{"compound": "ZrTa2P", "space_group": "Cmcm, #63", "method": "r2SCAN", "theoretical energy gap including spin-orbit interaction [eV]": 0.00}